Calculated properties

crystal & symmetry & case & method & remark & result & lab value \\
\hline
tetragonal Ta$_3$FeRh$_2$ & P4/mmm & - & r²SCAN & - & density 14.77 g/cm^3; mean nearest-neighbor separation 2.703 Å; a-axis length 2.881 Å; c lattice constant 10.90 Å; ⟨d$_{NN}$⟩ (Ta site, 14-fold coordination) 2.902 Å & - \\
orthorhombic LaInS$_2$ & Amm2 & - & GGA-PBEsol & - & density 5.764 g/cm^3; mean nearest-neighbor separation 2.723 Å; a-axis length 4.270 Å; unit-cell edge length b 3.954 Å; c lattice constant 10.85 Å; average distance from the S site to the atoms in its nearest-neighbour shell 2.921 Å & - \\
Zr2PtRuSi2 & Pmn21 & - & r²SCAN & - & density 9.138 g/cm^3; mean nearest-neighbor separation 2.562 Å; a-axis length 3.946 Å; unit-cell edge length b 6.607 Å; c lattice constant 7.456 Å; ⟨d$_{NN}$⟩ (Ru site, 12-fold coordination) 2.813 Å & - \\
Pb4Ta2O9 & P63/m & - & HSE & - & density 9.088 g/cm^3; mean nearest-neighbor separation 2.104 Å; a-axis length 5.947 Å; c lattice constant 15.92 Å; average distance from the Pb site to the atoms in its nearest-neighbour shell 2.561 Å & - \\
orthorhombic La$_2$Ag$_3$AuSi$_4$ & C222 & - & r²SCAN & - & density 7.680 g/cm^3; mean nearest-neighbor separation 2.632 Å; a-axis length 6.123 Å; unit-cell edge length b 10.55 Å; c lattice constant 6.097 Å; average distance d$_{avg}$ from Ag to the 4 nearest atoms 2.615 Å & - \\
rhombohedral MnZnSe$_2$ & R$\bar{3}$m & - & GGA-PBEsol & not the ground state & density 6.219 g/cm^3; mean nearest-neighbor separation 2.647 Å; a-axis length 3.731 Å; c lattice constant 18.49 Å; ⟨d$_{NN}$⟩ (Zn site, 12-fold coordination) 3.188 Å & Zn0.5Mn0.5Se (alloy, wurtzite, P63mc): density = 4.7869 g/cm³ (X-ray density, X-ray diffraction) \\
tetragonal Pd$_6$Au$_2$CdAg$_3$ & I4mm & - & r²SCAN & - & density 12.54 g/cm^3; mean nearest-neighbor separation 2.814 Å; a-axis length 4.087 Å; c lattice constant 23.28 Å; ⟨d$_{NN}$⟩ (Ag site, 12-fold coordination) 2.840 Å & - \\
rhombohedral CsYSeTe & R3m & - & r²SCAN & - & density 4.936 g/cm^3; mean nearest-neighbor separation 3.147 Å; a-axis length 4.385 Å; c lattice constant 25.97 Å; ⟨d$_{NN}$⟩ (Y site, 6-fold coordination) 3.011 Å & - \\
monoclinic Ca$_4$YScSe$_6$ & C2/m & - & r²SCAN & - & density 4.348 g/cm^3; mean nearest-neighbor separation 2.855 Å; a-axis length 7.099 Å; unit-cell edge length b 12.36 Å; c lattice constant 7.098 Å; interaxial angle β in the conventional cell 109.7 ° & - \\
monoclinic InGa$_2$P$_2$As & Cm & - & r²SCAN & - & density 4.751 g/cm^3; mean nearest-neighbor separation 2.406 Å; a-axis length 13.27 Å; unit-cell edge length b 4.003 Å; c lattice constant 5.688 Å; interaxial angle β in the conventional cell 115.2 ° & - \\
TiFeCoSi & F-43m & +0.75% biaxial strain in the (001) plane & r²SCAN & - & density 6.867 g/cm^3; mean nearest-neighbor separation 2.465 Å; distance from titanium to the closest atom in its first coordination shell 2.465 Å; maximum distance from Ti to its first-shell neighbors 2.465 Å; strain perpendicular to the (001) plane -0.832 % & - \\
orthorhombic GaAl$_2$Sb$_3$ & Cmc2$_1$ & - & r²SCAN & - & density 4.625 g/cm^3; mean nearest-neighbor separation 2.663 Å; a-axis length 4.345 Å; unit-cell edge length b 22.57 Å; c lattice constant 7.162 Å; ⟨d$_{NN}$⟩ (Sb site, 4-fold coordination) 2.669 Å & - \\
rhombohedral In$_4$P$_3$N & R3m & - & r²SCAN & - & density 5.090 g/cm^3; mean nearest-neighbor separation 2.408 Å; a-axis length 4.022 Å; c lattice constant 39.56 Å; ⟨d$_{NN}$⟩ (N site, 4-fold coordination) 2.331 Å & - \\
Ca3MgCuAg & I4/mmm & - & r²SCAN & - & density 3.341 g/cm^3; mean nearest-neighbor separation 3.182 Å; a-axis length 5.095 Å; c lattice constant 24.19 Å; average distance d$_{avg}$ from Ag to the 8 nearest atoms 3.129 Å; average distance d$_{avg}$ from Cu to the 8 nearest atoms 3.130 Å & - \\
W2HfSi2C5 & P3m1 & - & r²SCAN & - & density 8.837 g/cm^3; mean nearest-neighbor separation 1.960 Å; a-axis length 3.196 Å; c lattice constant 14.07 Å; ⟨d$_{NN}$⟩ (Hf site, 4-fold coordination) 2.123 Å & - \\
triclinic Bi$_2$In$_2$S$_5$O & P1 & - & r²SCAN & - & density 5.843 g/cm^3; mean nearest-neighbor separation 2.382 Å; a-axis length 6.467 Å; unit-cell edge length b 6.640 Å; c lattice constant 6.862 Å; average distance d$_{avg}$ from O to the 4 nearest atoms 2.524 Å & - \\